| Formula | Case | Theory | Remark | Result |
|---|---|---|---|---|
| AA-stacked bilayer MoSe₂ (parallel, AbA AbA) | at -4% biaxial strain, sites lettered from the bottom, anions in capitals | rev-vdW-DF2 | not checked against measurements; sensitive to the choice of valence shells | ΔE relative to AbA BcB stacking 64.24 meV per unit cell; van der Waals gap (distance between facing atomic planes) 3.788 angstrom |
| parallel bilayer of H-MoTe2 in AbA AbA stacking | sites lettered from the bottom, anions in capitals | r²SCAN+rVV10 | not checked against measurements | ΔE relative to AbA BcB stacking 82.85 meV per unit cell; van der Waals gap (distance between facing atomic planes) 4.266 angstrom |
| bilayer of MoSSe (S-Mo-Se from the bottom) midway between AbA BcB and AbA CaC stacking | sites lettered from the bottom, anions in capitals | HSE06-D3(BJ) on r²SCAN+rVV10 geometries | not checked against measurements; sensitive to the layer spacing, which this method didn't relax | ΔE relative to AbA BcB stacking 32.60 meV per unit cell |